A15 SbTa3 by AM05 -> formation energy per atom -0.16 eV/atom
CdHg4Se2Te3 (space group I-4m2) by rev-vdW-DF2 -> formation energy per atom -0.15 eV/atom
AuLiZr2 (space group P4/mmm) by r²SCAN -> formation energy per atom -0.20 eV/atom
BaMg2Zn2 (space group Cmmm) by r²SCAN+SOC -> formation energy per atom -0.06 eV/atom
As5Ga6Sb (space group Cm) by r²SCAN+rVV10 (remark: doubtful: it includes the strain energy of another functional's geometry) -> formation energy per atom -0.24 eV/atom
Al3CuIr2Zr3 (space group P-62m) by HSE06 (remark: doubtful: it includes the strain energy of another functional's geometry) -> formation energy per atom -0.87 eV/atom
Ag4Ga4Sc3Zr (space group C2/m) by r²SCAN -> formation energy per atom -0.43 eV/atom
GaSb3SeTe5 (space group Pm) by PET-OMat-S+D3(BJ) (machine-learned potential) -> formation energy per atom -0.17 eV/atom
Sc3IrGaAl2Ge2 (space group Amm2) by PET-OMat-S (machine-learned potential) -> formation energy per atom -0.85 eV/atom
CsNa2Sb (space group R3m) by PBEsol -> formation energy per atom -0.39 eV/atom
Ta4GaSiN2 (space group P-6m2) by PBEsol -> formation energy per atom -0.71 eV/atom
Cd3Hg3S2Se4 (space group P3m1) by vdW-DF3-opt1 -> formation energy per atom -0.40 eV/atom
AuSn (space group Fm-3m) by BEEF-vdW -> formation energy per atom -0.11 eV/atom; vs expt.: AuSn (hexagonal, P63/mmc): formation enthalpy -30.5 kJ/mol, or -0.158 eV/atom (298 K)
AuLa2Sc (space group P4mm) by vdW-DF -> formation energy per atom -0.36 eV/atom
Tl3VS4 (space group I-43m) by PBEsol -> formation energy per atom -0.59 eV/atom
La2MgPt2 (space group Immm) by MS-B86bl (remark: doubtful: it includes the strain energy of another functional's geometry) -> formation energy per atom -0.92 eV/atom
H6PdRb2 (space group Fm-3m) by MACE-MPA-0 (machine-learned potential) -> formation energy per atom -0.28 eV/atom
GeSi3TaW (space group P4mm) by AM05 (remark: doubtful: it includes the strain energy of another functional's geometry) -> formation energy per atom -0.42 eV/atom
In2Ga2SSe3 (space group Pm) by optB86b-vdW (remark: doubtful: it includes the strain energy of another functional's geometry) -> formation energy per atom -0.54 eV/atom
EuNiGe3 (space group I4mm) by SCAN+rVV10 -> formation energy per atom -0.64 eV/atom
AlInO6Sc2 (space group P21/c) by r²SCAN+rVV10 -> formation energy per atom -3.20 eV/atom
CsI6LuRb2 (space group R3) by r²SCAN -> formation energy per atom -1.81 eV/atom
AgCo3NbNi (space group R3m) by r²SCAN (remark: doubtful) -> formation energy per atom 0.02 eV/atom
GaInS2Te2Zn (space group P1) by SOGGA -> formation energy per atom -0.46 eV/atom